Computed values

r2SCAN+rVV10 run on Rb5SnO3 (C2/m) finished: volume = 31 Å³/atom
r2SCAN+D4 run on MoS2 (No. 12) finished: bulk modulus = 51 GPa; vs experiment: MoS2 (P63/mmc): bulk modulus = 53.4 GPa
DFT-r2SCAN run on IrAlSi (Amm2) finished: density = 9.46 g/cm³, energy above competing phases = 79 meV/atom, cohesive energy = 5.78 eV/atom, states at Fermi level = 0.26 per eV per atom
r2SCAN+rVV10 run on Ta8Nb8InSe6S (No. 99) finished: density = 10.55 g/cm³, energy above competing phases = 21 meV/atom, cohesive energy = 6.51 eV/atom, states at Fermi level = 0.47 per eV per atom
DFT-r2SCAN run on AgVMoTeO8 (No. 5) finished: density = 5.23 g/cm³, energy above competing phases = 29 meV/atom, cohesive energy = 4.88 eV/atom
DFT-r2SCAN run on Zr8B6N4Te (P-6m2) finished: bulk modulus = 223 GPa
DFT-r2SCAN run on NiGa16TiSn6O40 (0 0 1) (No. 1), no spin (remark: may be polar) finished: surface energy = 1.1 J/m2
RPBE run on Ru2MnGe (1 1 0) (No. 225) finished: adsorption energy of H by RPBE = -0.56 eV, adsorption energy of S by RPBE = -2.02 eV, adsorption energy of H less that of S by RPBE = 1.46 eV
r2SCAN+rVV10 run on In4Al2S9 (No. 4) finished: bulk modulus = 40 GPa
DFT-r2SCAN run on ZnBeO2 (No. 26) finished: volume = 9 Å³/atom
an optimally tuned hybrid with spin-orbit coupling run on Lu3CuSiS7 (No. 173) finished: calculated band gap = 3.5 eV
r2SCAN+rVV10 run on NaSr3GaSbAsTe2 (P21/c) finished: density = 4.70 g/cm³, cohesive energy = 3.63 eV/atom
HSEsol run on Sn2Ge7Si2 (No. 138) finished: volume = 24 Å³/atom
DFT-PBEsol run on CoNiSi2 (No. 11) finished: volume = 12 Å³/atom
DFT-r2SCAN run on Sm2HfN3 (No. 11) finished: formation energy = -1.8 eV/atom
DFT-PBEsol run on CsCl-type CoAl finished: shear modulus = 128 GPa, Young's modulus = 315 GPa; vs experiment: Young's modulus = 300 GPa
r2SCANh run on Ag16Cd7PdGe8S32 (No. 1) finished: volume = 23 Å³/atom
DFT-r2SCAN run on CuTiS2 (No. 160) (remark: the magnetic order is undecided) finished: net magnetic moment = 0.1 μB/atom
r2SCAN+U run on Y4V3SiO16 (C222) finished: density = 4.17 g/cm³, energy above competing phases = 48 meV/atom, states at Fermi level = 0.10 per eV per atom
DFT-r2SCAN run on CuSc7Zr8N16 (No. 164) finished: calculated band gap = 0.0 eV
DFT-r2SCAN run on AgZn2AlTe4 (1 0 2) (No. 121) finished: ionization energy = 5.4 eV
DFT-r2SCAN run on Ca2PN3 (No. 64) finished: volume = 13 Å³/atom
DFT-r2SCAN run on C54 TiGe2 (1 0 0) finished: work function = 4.6 eV
DFT-r2SCAN run on Cr2Zr2SiO12 (No. 15) finished: net magnetic moment = 0.0 μB/atom
DFT-r2SCAN run on CoRh3 (20-21) (No. 194) finished: surface energy = 2.3 J/m2
the study of adsorption in HSE06+D4 (starting from r2SCAN's structures) run on NiCrO4 (0 1 1) (No. 63) finished: adsorption energy of OH by HSE06+D4 = 1.70 eV
DFT-r2SCAN run on Cu3SeBr2 (Imm2) finished: shear modulus = 15 GPa, Young's modulus = 40 GPa
DFT-r2SCAN run on MgSc2Se4 spinel finished: density = 4.09 g/cm³, energy above competing phases = -6 meV/atom, cohesive energy = 4.67 eV/atom
DFT-r2SCAN run on Ba18Y11BiMo6O54 (No. 2) finished: volume = 15 Å³/atom
DFT-r2SCAN run on Ni6RuZn (1 1 3) (No. 123) finished: work function = 4.7 eV
DFT-r2SCAN run on GeTa2O6 (No. 9) finished: density = 7.74 g/cm³, energy above competing phases = 18 meV/atom, cohesive energy = 6.78 eV/atom
r2SCAN+rVV10 run on In4Al4SbAs7 (No. 1) finished: density = 4.85 g/cm³, cohesive energy = 3.55 eV/atom